The etch step (*N)2SiF2 + HF(g) → (*N)SiF3 + *NH (HF breaking the Si-N back bond; once the site has reacted with 1 HF; the site also has a dative bond to *NH2) on β-Si3N4(0001) slab covered with 6.0 F/nm² and 6.0 NH/nm² (lateral cell size: 1.50 nm²) was studied in HSE06-D3(BJ)//r2SCAN+rVV10 (remark: one edge is a state of the slab's back), where its theoretical gap of the thin slab with its surface states (before the step) equals 5.01 eV, its highest occupied level of the slab (before the step, relative to vacuum) equals -7.13 eV, its lowest unoccupied level of the slab (before the step, relative to vacuum) equals -2.12 eV and its theoretical gap of the thin slab with its surface states (at the transition state) equals 4.98 eV.

Within rev-vdW-DF2 with HSE06 band edges, an In substitutional on Sr (In_Sr) in Aurivillius-phase Bi2O9SrTa2 in Cmc21, #36 (chemical potentials referenced to the elemental phases) (remark: not checked against measurements) is found to have a formation energy with Fermi level in mid gap of 4.35 eV and a most stable charge with Fermi level in mid gap of 1 e.

a single gas-phase pair of neutral Sc and Pd atoms (energies in the center-of-mass system, collision at zero impact parameter, lowest state found) was studied in scalar-relativistic LDA (remark: not checked against measurements), where its distance of closest approach (at 1000 eV) equals 0.590 Å and its distance of closest approach (at 3000 eV) equals 0.4045 Å.

Within PBE0-D3(BJ)//ωB97X-D3(BJ), the gas-phase ion-pair formation e⁻ + TaF5(py) → TaF5⁻ + pyridine⁺ + e⁻ (py: pyridine) (remark: not checked against measurements) is found to have a thermochemical threshold energy at 0 K of 9.23 eV.

Within LC-ωPBE-D3(BJ)/SMD//B3LYP-D4, the aqueous cleavage of the Al-N bond of [Al(OH)3-NH2]⁻ (a cluster model of AlN in an alkali) by F⁻ (3 extra explicit H2O, [etchant] = 1 M, incoming ligand coordinates to the metal first) (remark: this method missed its lab check; continuum solvation is poor at so high a charge; includes the metal's uptake of water; the metal may hold too few waters) is found to have a Gibbs energy of the reactant complex relative to the separated reactants (25 °C) of -6.6 kJ/mol, a Gibbs energy of the first transition state relative to the separated reactants (Al-F forms, 25 °C) of 36.3 kJ/mol, a Gibbs energy of the intermediate relative to the separated reactants (with the bond whole and a new group other than water on the metal, 25 °C) of -0.3 kJ/mol, a Gibbs energy of the second transition state relative to the separated reactants (Al-N breaks, 25 °C) of 12.7 kJ/mol and a Gibbs energy of the product complex relative to the separated reactants (25 °C) of -6.5 kJ/mol.

the reaction Zn(C2H5)* + MoO2I2* → Zn(C2H5)I* + MoO2I* on Mo(110) was studied in harmonic transition-state theory on rev-vdW-DF2 (remark: this method missed its lab check on barriers; close to its periodic image, so may depend on the cell's size; no saddle, and the path may rise further; a reactant or product has no intact minimum), where its log10 of the forward rate constant in s⁻¹ (200 °C, per site at unit coverages) equals 5.2, its log10 of the forward rate constant in s⁻¹ (300 °C, per site at unit coverages) equals 6.4 and its log10 of the forward rate constant in s⁻¹ (400 °C, per site at unit coverages) equals 7.2.

One triplet O2 molecule in low-density amorphous SiO2 (at the migration bottleneck of one glass model, centred 3.41 Å from the nearest atom before gas insertion, tightest contact 3.04 Å from guest O to host O) was studied in r2SCAN+rVV10 (remark: not checked against measurements; the glass is a bond-switching model; the search can miss sites where the gas takes an electron or reacts; the top is approximate, as no saddle converged), where its barrier to permeation (highest point of the easiest path through the glass, relative to the free gas) equals -0.16 eV, its barrier to diffusion (highest point of the easiest path through the glass, relative to the lowest site) equals 0.13 eV and its zero-point correction to the barrier to permeation equals 0.01 eV.

Within harmonic transition-state theory on RPBE//rev-vdW-DF2, the dissociation of adsorbed CH2CH into adsorbed CH2C and H on the Al/Sc-terminated Al3Sc(111) surface is found to have a log10 of the forward rate constant in s⁻¹ (200 °C) of 4.7, a log10 of the forward rate constant in s⁻¹ (300 °C) of 6.3, a log10 of the forward rate constant in s⁻¹ (400 °C) of 7.4 and a log10 of the backward rate constant in s⁻¹ (300 °C, per site at unit coverages) of 3.9.

Within r2SCAN ΔSCF on HSE06 geometries, a Si atom (bonded to 4 O at 1.60 to 1.64 Å; 2.9 Å into the amorphous SiO2 from the Si/SiO2 interface at the channel's upper face) in a stack of HfO2/SiO2/Si(001) (remark: atoms' shifts narrowly missed their lab check; one small model of the interface; the frozen core made Si's shifts 12% too large in test molecules; includes this model's interface dipole) is found to have a core-level Si 2p binding-energy shift (relative to the mean line inside the Si) of 4.07 eV.

Within optB88-vdW//rev-vdW-DF2, the elementary step RhCl(CO)2* → RhCl(CO)* + CO* on Rh(111) at an O precoverage of 9.9 nm⁻² (periodic surface cell of 1.01 square nanometres) (remark: the same calculation in rev-vdW-DF2 missed its lab check on clean surfaces' barriers; the layer rearranges into a higher form than its reference, and a lower one may exist; the search may have missed a lower arrangement of the layer; the barrier may be far too high, as the top wasn't joined to the reactant; no saddle, as the path falls straight to the products) is found to have an energy of the proposed path's top above the adsorbed reactant of 1.22 eV and an energy of the proposed path's top relative to the gas-phase reactant of -0.85 eV.

La-substituted wurtzite Al0.75Sc0.25N (16.7% cation-site substitution) ((0001) thin film, in-plane biaxial strain +1%, one Al28Sc12La8N48 quasirandom supercell, homogeneous ferroelectric switching along the path through the planar h-BN-like configuration) was studied in PBEsol (remark: the same calculation in r2SCAN+rVV10 missed its lab check; real films switch at far lower fields), where its intrinsic coercive field from the path's steepest slope (forward) equals 19.9 MV/cm and its intrinsic coercive field from the path's steepest slope (backward) equals 21.5 MV/cm.

the gas-phase dissociative ionization e⁻ + PhCF3 → Ph⁺ + CF3 + 2 e⁻ (parent molecule: trifluoromethylbenzene) was studied in r2SCAN-D4//ωB97X-D3(BJ), where its thermochemical threshold energy at 0 K equals 12.59 eV.

an N dangling bond (backed by two Si) near the interface of Si3N4 on Si(001) (4.1 Å into the amorphous Si3N4 from interface 2, total charge 0, reaction: N• + H2 → N-H + H) was studied in HSE06 (remark: one path at one site in one model; the H2 is bound to the site; the released atom ends up bonded, not free; a doubtful saddle; no saddle lies above both ends; a carrier stays in the bands, so the reacting atoms have another charge; not checked against measurements), where its reverse barrier equals 0.89 eV.

interstitial O at the (011) twin boundary in C54 TiSi2 (boundary solute density of one atom per 1.13 nm², a, b and c assigned from shortest to longest axis) was studied in PBEsol (remark: not checked against measurements), where its Rice-Wang change in the work of separation per solute atom (negative if embrittling) (solute left where the cleavage finds it) equals -2.95 eV.

Within HSE06 on r2SCAN geometries, a Ga atom (bonded to 6 O at 1.88 to 2.17 Å) in amorphous In-Ga-O with In:Ga = 1:1 (pristine, quenched model 3) (remark: such values missed their lab check; a learned potential made the glass) is found to have a quadrupole coupling C_Q of ⁷¹Ga of 24.0 MHz.

Within r2SCAN+rVV10, a free-standing (100) slab of tetragonal (P42/nmc) ZrO2 with 16 cation layers (pristine surface, indexed using lattice parameters 3.6, 3.6 and 5.2 Å) (remark: not checked against measurements) is found to have an effective coordination number in cation layer 7 (counted from the surface, mean of both faces) of 6.6 and an effective coordination number in cation layer 8 (counted from the surface, mean of both faces) of 6.7.

Within PBEsol, the C54 TiSi2(001) / 3 atomic planes of N-terminated rock-salt TiN(111) / bcc Mo(110) junction (layers given bottom to top with 7, 18 and 20 surface cells, strained no more than 3.1%, close-packed directions each rotated from the preceding crystal's by 15° then 0°, cell chosen with a < b < c) (remark: the same calculation in r2SCAN missed its lab check; an idealized interface) is found to have a work of adhesion (between the lower TiSi2 and the TiN) of 3.27 J/m² and a work of adhesion (between the TiN and the upper Mo) of 5.42 J/m².

the gas-phase reaction In(OEt)3 + H2O → In(OH)(OEt)2 + EtOH was studied in transition-state theory on CCSD(T)//PBE0-D3(BJ) (remark: not checked against measurements; the saddle lies below the separated products; the reactants first form a complex; the barrier from the reactants' complex may be much higher), where its log10 of the rate per molecule in s⁻¹ under 100 Pa of the co-reactant (300 °C) equals 6.4 and its log10 of the rate per molecule in s⁻¹ under 100 Pa of the co-reactant (400 °C) equals 5.8.

Within PBEsol ΔSCF on HSE06 geometries, a Hf atom (bonded to 7 O at 1.91 to 2.48 Å; 2.2 Å from the defect's centre; 1.1 Å into the orthorhombic Hf0.5Zr0.5O2 from the interface) at an O vacancy (charge +2; 1.8 Å into the orthorhombic Hf0.5Zr0.5O2 from the interface) in a stack of orthorhombic Hf0.5Zr0.5O2(100) film on an amorphous SiO2 substrate (remark: atoms' shifts narrowly missed their lab check; one small model of the interface; the alloy is an ordered stand-in; the frozen core made Hf's shifts 21% too large in test molecules) is found to have a core-level Hf 4f binding-energy shift (relative to the same atom without the defect) of 0.67 eV, an initial-state part of the Hf 4f shift (relative to the same atom without the defect) of 0.69 eV and a final-state (screening) part of the Hf 4f shift (relative to the same atom without the defect) of -0.02 eV.

Within PBE0-D3(BJ), the gas-phase reaction SiPh(OMe)3 + HF → SiPhF(OMe)2 + MeOH is found to have a magnitude of the transition state's imaginary frequency of 446 cm-1, a F-H distance in the transition state (breaking bond) of 1.271 Å, a Si-O distance in the transition state (breaking bond) of 1.782 Å, a O-H distance in the transition state (forming bond) of 1.088 Å and a Si-F distance in the transition state (forming bond) of 2.057 Å.

Within scalar-relativistic Hartree-Fock, a single gas-phase pair of neutral Ni and Cu atoms (energies in the center-of-mass system, collision at zero impact parameter, lowest state found) (remark: not checked against measurements) is found to have a distance of closest approach (at 3 eV) of 1.806 Å, a distance of closest approach (at 10 eV) of 1.505 Å, a distance of closest approach (at 30 eV) of 1.237 Å, a distance of closest approach (at 100 eV) of 0.971 Å, a distance of closest approach (at 300 eV) of 0.747 Å and a distance of closest approach (at 1000 eV) of 0.531 Å.

Within rev-vdW-DF2, RuCp(CO) adsorbed on Ru(10-15) (remark: this method missed its lab check) is found to have a formation energy (against Ru(s), CH4(g), H2O(g) and H2(g)) of 4.20 eV.

Within LAK + Boltzmann transport with a constant mean free path, tetragonal C2Y (r²SCAN geometry) (remark: the same calculation in r2SCAN missed its lab check) is found to have an ordinary weak-field Hall coefficient at 295 K (negative if electron-like) (field along a) of -2.64 ×10⁻¹⁰ m³/C, an ordinary weak-field Hall coefficient at 295 K (negative if electron-like) (field along c) of -2.05 ×10⁻¹⁰ m³/C and an ordinary weak-field Hall coefficient at 295 K (negative if electron-like) (averaged over directions) of -2.44 ×10⁻¹⁰ m³/C.

Within ωB97M-V//ωB97X-D3(BJ), the gas-phase dissociative electron attachment e⁻ + ZnH(OSiMe3) → ZnH⁻ + OSiMe3 (remark: not checked against measurements) is found to have a thermochemical threshold energy at 0 K of 3.75 eV.